Calculated properties

β-silicon nitride [#176], Ti replacing Si complexed with a N vacancy defect, charge -3, spin 1, on the N site with 3 Si at a mean 1.74 Å, about Cs symmetry, nucleus: Si with 4 N at 1.67 to 1.77 Å, 2.95 Å from the atom with the most spin, mean of 2 alike | PBEsol on HSE06 geometries (remark: the ground state is unsure) | spin density integrated over the atom's Voronoi cell 0.029 electrons
gas-phase reaction WF₆ + CH₃OH → W(CH₃O)F₅ + HF | PBE0-D3(BJ)//ωB97X-D3(BJ) (remark: the same calculation in ωB97M-V missed its lab check on transition metals' reaction enthalpies) | ΔH of reaction at 298 K -21.0 kJ/mol
the aqueous equilibrium [SiF4(H2O)2] + F⁻ ⇌ [SiF5(H2O)]⁻ + H2O | ωB97M-V/SMD//B3LYP-D4 with 12 explicit outer waters (remark: this method missed its lab check; the method's mean absolute error on like measurements is 1.8 log units) | log stability constant (log₁₀ K) at 25 °C 5.9 | ΔrG⦵(25 °C) -33.8 kJ/mol
clean Rh(111) surface, surface Rh atom (bonded to 9 Rh, and to Cl of the adsorbate; 0.1 Å above the adsorbate-free surface's top heavy atom; one of 4 alike) beside intact adsorbed Si2Cl6, coverage 1.01 × 10¹⁴ cm⁻² | r2SCAN+rVV10 (remark: at best metastable, as a reacted form is lower) | minimum Rh–Rh bond length 2.67 Å | max. Rh-Rh bond distance 2.73 Å | substrate–adsorbate bond distance d(Rh–Cl) 2.51 Å
the reaction AlH3(N(CH3)3)* → AlH3* + N(CH3)3* on Al/Ni-terminated NiAl(110) precovered with 4.3 CO per nm², 0.94 nm² cell | optB88-vdW//rev-vdW-DF2 (remark: the same calculation in rev-vdW-DF2 missed its lab check on clean surfaces' barriers) | ETS − EIS, with the adsorbed reactant as initial state 0.92 eV | ETS relative to the gas-phase reactant -1.11 eV
cyclo[C(CHCH₃)CHCHCHCH]* on Ni-terminated δ-Ni₂Si(100) (b < a < c setting) | RPBE//rev-vdW-DF2 (remark: the same calculation in rev-vdW-DF2 missed its lab check on binding energies) | harmonic Gibbs free energy of adsorption at 10 Pa and 200 °C 0.29 eV | harmonic Gibbs free energy of adsorption at 10 Pa and 300 °C 0.58 eV | harmonic Gibbs free energy of adsorption at 10 Pa and 400 °C 0.87 eV
gaseous MgMe⁻, singlet, anion of: methylmagnesium | ωB97X-D3(BJ) | Hirshfeld charge of the magnesium atom -0.46 e | Hirshfeld partial charge on the methyl (Me) ligand -0.54 e
gaseous [Be(OEt)2]2 | PBE0-D3(BJ) | r_min(Be–O), centre to ligand 1.451 Å | maximum Be-O distance between the central atom and its ligands 1.578 Å | central Be atomic charge from intrinsic atomic orbitals 1.62 e | net atomic charge of the central beryllium atom by Bader partitioning 1.73 e | distance between the two central atoms 2.201 Å
AlMgSi [#62] | GGA-PBEsol | lattice parameter a 6.5401 Å | unit-cell edge length b 4.0167 Å | unit-cell edge length c 8.0071 Å
WSi₂ (tungsten disilicide) [#139], C11b structure, equibiaxial tension in the (001) plane, out-of-plane stress relaxed | GGA-PBEsol (remark: not checked against measurements; in r2SCAN an instability sets in before the peak) | ideal biaxial tensile strength σid (first peak in true stress) 39.0 GPa | biaxial engineering strain at peak stress 16 %
wurtzite AlN with 45.8% Sc on the cation sublattice, fully relaxed Al₂₆Sc₂₂N₄₈ supercell, one special quasi-random structure | HSE | lattice parameter a 3.339 Å | unit-cell edge c 4.934 Å
AlMo₃ [#223], Cu replacing Al | PBEsol + defect scattering theory (remark: not checked against measurements) | specific residual resistivity (dilute limit) 5.52 μΩ cm per at.%